Simulation summary

With LDA, we obtain for RbLiCu2Br4 (space group I222) (remark: doubtful: it includes the strain energy of another functional's geometry) a ΔE_f of -1.1 eV/atom.
With DD-RSH-CAM, we obtain for rhombohedral Cs3PS3 (space group No. 160) (+1.5% [1-100] uniaxial strain, lateral dimensions fixed) a calculated bandgap energy of 4.3 eV.